| Formula | System | Method | Remark | d_avg of the bonds involved in the stretching mode [Å] |
|---|---|---|---|---|
| α-cristobalite SiO2(101) with a single-silanol density of 4.9 nm⁻² | band of the Si-O stretch of OH bonded to Hf and Si (one mode per cell) at the reacting site after the step Hf-O-H* + SiH(NMe2)3 → Hf-O-SiH(NMe2)2* + HNMe2 (earlier: HfCl4 binds at O-H and loses Cl as HCl, then H2O replaces the grafted group's Cl with OH, releasing HCl (three times)), 1.6 nm² cell | DFT (PBEsol) | the product may have lower forms | 1.676 |